formula, space group, case, functional, remark, result
NiAgO2, "C2/c, #15", -, PBEsol+DMFT, -, maximum long-time d-shell magnetic moment in the paramagnetic phase 1.173 Bohr magnetons; largest instantaneous d-shell magnetic moment 1.547 Bohr magnetons; mass enhancement factor 4.574
MnIrFe4Si2, "P-4m2, #115", -, PBEsol+DMFT, -, maximum long-time d-shell magnetic moment in the paramagnetic phase 2.292 Bohr magnetons; largest instantaneous d-shell magnetic moment 2.576 Bohr magnetons
Mn2FePtNi8, Cm, -1.6% biaxial strain in the (100) plane, PBEsol+DMFT, -, maximum long-time d-shell magnetic moment in the paramagnetic phase 3.417 Bohr magnetons; largest instantaneous d-shell magnetic moment 3.602 Bohr magnetons
SnCoRh2, "I4/mmm, #139", -, PBEsol+DMFT, -, maximum long-time d-shell magnetic moment in the paramagnetic phase 1.772 Bohr magnetons; largest instantaneous d-shell magnetic moment 1.952 Bohr magnetons
Ni4FeMn3, "P4/mmm, #123", -, PBEsol+DMFT, -, maximum long-time d-shell magnetic moment in the paramagnetic phase 3.450 Bohr magnetons; largest instantaneous d-shell magnetic moment 3.621 Bohr magnetons
Zn4NbMn, "F-43m, #216", on the lattice of TiNbZn4, PBEsol+DMFT, -, maximum long-time d-shell magnetic moment in the paramagnetic phase 2.060 Bohr magnetons; largest instantaneous d-shell magnetic moment 2.848 Bohr magnetons
NbZrB2, Amm2, -, PBEsol+DMFT, -, maximum long-time d-shell magnetic moment in the paramagnetic phase 0.093 Bohr magnetons; largest instantaneous d-shell magnetic moment 1.699 Bohr magnetons
ZrMnO4, P21/c, at 1.5 GPa, PBEsol+DMFT, -, maximum long-time d-shell magnetic moment in the paramagnetic phase 2.967 Bohr magnetons; largest instantaneous d-shell magnetic moment 3.166 Bohr magnetons
PtCoAs, "P4/nmm, #129", -, PBEsol+DMFT, -, maximum long-time d-shell magnetic moment in the paramagnetic phase 0.088 Bohr magnetons; largest instantaneous d-shell magnetic moment 1.374 Bohr magnetons; mass enhancement factor 1.193
Ir2Ni2GeSi, "P4/mmm, #123", -, PBEsol+DMFT, -, maximum long-time d-shell magnetic moment in the paramagnetic phase 0.064 Bohr magnetons; largest instantaneous d-shell magnetic moment 0.981 Bohr magnetons; mass enhancement factor 1.118
IrMn3, "Pm-3n, #223", -, PBEsol+DMFT, not the ground state, maximum long-time d-shell magnetic moment in the paramagnetic phase 3.633 Bohr magnetons; largest instantaneous d-shell magnetic moment 3.786 Bohr magnetons
Mn3AsCl2Br, Pm, "-1.5% biaxial strain in the (010) plane, other dimensions held", PBEsol+DMFT, -, maximum long-time d-shell magnetic moment in the paramagnetic phase 4.827 Bohr magnetons; largest instantaneous d-shell magnetic moment 4.845 Bohr magnetons